Computed values

Si0.5Ta0.5O1.93N0.21 deposited on 4H-SiC by dielectric-dependent PBE0 (remark: a learned potential made the glass) => calculated dielectric film band gap (E_g) 6.15 eV
Al0.8Si0.2O0.97N0.42 deposited on GaN by dielectric-dependent PBE0 (remark: a learned potential made the glass) => calculated dielectric film band gap (E_g) 5.90 eV
Y0.6P0.4O1.9 deposited on 4H-SiC by dielectric-dependent PBE0 (remark: a learned potential made the glass) => calculated dielectric film band gap (E_g) 7.46 eV
HfxTi1−xO2 (x = 0.6) deposited on GaN by dielectric-dependent PBE0 (remark: a learned potential made the glass) => calculated dielectric film band gap (E_g) 5.33 eV
Al0.9Hf0.1O1.13N0.28 deposited on GaN by dielectric-dependent PBE0 (remark: a learned potential made the glass) => calculated dielectric film band gap (E_g) 5.71 eV
BScO3 deposited on GaN by dielectric-dependent PBE0 (remark: a learned potential made the glass) => calculated dielectric film band gap (E_g) 7.49 eV
Al0.5P0.5O1.45N0.36 deposited on GaN by dielectric-dependent PBE0 (remark: a learned potential made the glass) => calculated dielectric film band gap (E_g) 7.38 eV
Si0.8Al0.2O0.76N0.76 deposited on 4H-SiC by dielectric-dependent PBE0 (remark: a learned potential made the glass) => calculated dielectric film band gap (E_g) 6.11 eV
Ge0.5Nb0.5O1.93N0.21 deposited on 4H-SiC by dielectric-dependent PBE0 (remark: a learned potential made the glass) => calculated dielectric film band gap (E_g) 5.50 eV
La0.6Hf0.4O1.7 deposited on GaN by dielectric-dependent PBE0 (remark: a learned potential made the glass) => calculated dielectric film band gap (E_g) 5.67 eV
amorphous Ca2Sc2O5 on GaN by dielectric-dependent PBE0 (remark: a learned potential made the glass) => calculated dielectric film band gap (E_g) 5.65 eV
Pr0.8Al0.2O1.5 deposited on GaN by dielectric-dependent PBE0 (remark: a learned potential made the glass; 4f levels left out) => calculated dielectric film band gap (E_g) 5.25 eV
AlErO3 deposited on GaN by dielectric-dependent PBE0 (remark: a learned potential made the glass; 4f levels left out) => calculated dielectric film band gap (E_g) 6.38 eV
Lu0.9La0.1O1.5 deposited on GaN by dielectric-dependent PBE0 (remark: a learned potential made the glass) => calculated dielectric film band gap (E_g) 5.42 eV
HfxSi1−xO2 (x = 0.7) deposited on 4H-SiC by dielectric-dependent PBE0 (remark: a learned potential made the glass) => calculated dielectric film band gap (E_g) 6.90 eV
Al0.7Pr0.3O1.5 deposited on GaN by dielectric-dependent PBE0 (remark: a learned potential made the glass; 4f levels left out) => calculated dielectric film band gap (E_g) 6.40 eV
Al0.5B0.5O0.6N0.6 deposited on GaN by dielectric-dependent PBE0 (remark: a learned potential made the glass) => calculated dielectric film band gap (E_g) 5.81 eV
Hf2La2O7 deposited on GaN by dielectric-dependent PBE0 (remark: a learned potential made the glass) => calculated dielectric film band gap (E_g) 5.77 eV
B0.9Hf0.1O1.55 deposited on GaN by dielectric-dependent PBE0 (remark: a learned potential made the glass) => calculated dielectric film band gap (E_g) 9.47 eV
amorphous Al0.5La0.5O1.29N0.14 on 4H-SiC by dielectric-dependent PBE0 (remark: a learned potential made the glass) => calculated dielectric film band gap (E_g) 5.16 eV
amorphous Si0.9Zr0.1O2 on 4H-SiC by dielectric-dependent PBE0 (remark: a learned potential made the glass) => calculated dielectric film band gap (E_g) 9.39 eV
amorphous Al0.5Si0.5O1.07N0.46 on GaN by dielectric-dependent PBE0 (remark: a learned potential made the glass) => calculated dielectric film band gap (E_g) 6.42 eV
Al0.9Sn0.1O1.55 deposited on GaN by dielectric-dependent PBE0 (remark: a learned potential made the glass) => calculated dielectric film band gap (E_g) 6.03 eV
SixSn1−xO2 (x = 0.6) deposited on GaN by dielectric-dependent PBE0 (remark: a learned potential made the glass) => calculated dielectric film band gap (E_g) 6.06 eV